Calculated properties

According to HSE06, the (10-10) face of Ba3FeSb2O6 (space group P-3m1, no. 164) (10.0-Å-thick slab) (remark: not the ground state) has a net magnetic moment μ of 0.33 μB per atom.